Simulation summary

We ran r²SCAN+U on Sr2Cu(PO4)2 in C2/m and found that its shear modulus G is 31 GPa and its Young modulus is 82 GPa.

We ran r²SCAN+U on CrO(PO4) in Pnma and found that its shear modulus G is 33 GPa and its Young modulus is 77 GPa.

We ran r²SCAN+U on SrMnZr2O6 in R3 and found that its shear modulus G is 74 GPa and its Young modulus is 192 GPa.

We ran r2SCAN on lithium yttrium iron telluride (Li2YFe3Te6) in P-31m and found that its shear modulus G is 24 GPa and its Young modulus is 62 GPa.

We ran r2SCAN on L12 Fe3Ge and found that its shear modulus G is 74 GPa and its Young modulus is 194 GPa.

When ZrVO3 in R-3 is calculated with r²SCAN+U, the shear modulus G is 66 GPa and the Young modulus is 175 GPa.

We ran r2SCAN on O3-type sodium chromium disulfide and found that its shear modulus G is 43 GPa and its Young modulus is 107 GPa.

We ran r2SCAN on Suzuki phase Li6MgF8 and found that its shear modulus G is 43 GPa and its Young modulus is 105 GPa.